Calculated properties

Calculations on Ta4CAs2N (No. 164) with DFT-r2SCAN yield a B0 of 224 GPa. Calculations on CsNbO3 (No. 99) with DFT-r2SCAN yield a B0 of 71 GPa.